GGA-PBEsol run on Sr2SiH8 [C2/m, #12] finished: electron effective mass m* = 0.59 m0
rVV10 run on C18H16N2O4 [P-1, #2] (remark: doubtful) finished: electron effective mass m* = 2.89 m0
HSE run on InAlSbAs [P3m1] finished: electron effective mass m* = 0.07 m0
r2SCAN+rVV10 run on AlB2N2As [Fmm2] (remark: doubtful) finished: electron effective mass m* = 0.34 m0
SCAN run on SeO2 [P2_12_12_1, #19], +1.2% [100]/[001] shear strain (remark: doubtful) finished: electron effective mass m* = 1.43 m0
r²SCAN run on SrBrCl [Cmmm, #65] finished: electron effective mass m* = 0.41 m0
HSE run on Cs2KGaF6 [Fm-3m], +3% uniaxial strain along [001], other dimensions held finished: electron effective mass m* = 0.47 m0
GGA-PBEsol run on orthorhombic Bi2Se3 [Pnma, #62], uniaxial strain ε = -1.5% along [010] finished: electron effective mass m* = 0.34 m0 [experimental value: unstrained Bi2Se3 (trigonal, R-3m): electron mass = 0.15 m_e (density-of-states)]